DFT results

Cs2GdYO4 (P-3m1) by r²SCAN → EFG V_zz (Cs) -24.2 ×10²¹ V/m², Cs quadrupolar asymmetry parameter η_Q 0.00, magnitude of C_Q(Cs) 2.00 MHz, frequency of the uppermost Cs NQR line 0.429 MHz, EFG V_zz (Gd) 19.9 ×10²¹ V/m², Gd quadrupolar asymmetry parameter η_Q 0.00
monoclinic ordered CeBr₀.₅Cl₂.₅ (Pm) by r2SCAN+U → energy above hull (E_hull) 4 meV per atom, ρ 4.10 g cm⁻³
monoclinic Ir₃CaBa₄O₁₂ (C2/m) by HSE → magnitude of the largest Ir magnetic moment within atomic spheres 0.90 Bohr magnetons, magnitude of the largest O magnetic moment within atomic spheres 0.17 Bohr magnetons
NaCu3F6 (Cmmm) by r2SCAN+U → absorption cross section per unit volume of a small sphere in water from 400 to 700 nm 3.3 μm²/μm³, absorption cross section per unit volume of a small sphere in water from 700 to 1350 nm 0.51 μm²/μm³
monoclinic GaPt₈Pd₂ (C2/m) by r²SCAN → mean Bader charge on palladium atoms 0.12 e, mean Bader charge on platinum atoms -0.16 e, mean Bader charge on gallium atoms 1.05 e
U4Al7Si5 (I4/mmm) by r²SCAN → average Bader volume of U 21.2 Å³, average Bader volume of Al 15.6 Å³, average Bader volume of Si 19.7 Å³
hexagonal ZrHfSi (P6̄2m) by r²SCAN → mean Bader charge on hafnium atoms 0.91 e, mean Bader charge on zirconium atoms 1.16 e, mean Bader charge on silicon atoms -2.06 e
orthorhombic Pt₅RhNi₂ (Pbam) by r²SCAN → Ni 3d contribution to N(E_F) in states per eV per Ni atom 1.65, Rh 4d contribution to N(E_F) in states per eV per Rh atom 1.40, Pt 5d contribution to N(E_F) in states per eV per Pt atom 0.89